{"formula": "non-crystalline HfO2 with 6.7 OH nm⁻², on which O-H* + MoOF4 → O-MoOF3* + HF has taken place", "case": "reaction MoOF3* + H2 → MoHF3(OH)*, 10 Pa gas pressure, 1.19 nm² cell", "xc": "transition-state theory on rev-vdW-DF2//r2SCAN+rVV10", "remark": "not checked against measurements; one patch of a glass that a learned potential made; the precursor's own reaction is doubtful; with estimated vibrations", "log10 of the rate constant of the reaction from the adsorbed state in s⁻¹ (250 °C)": -6.1}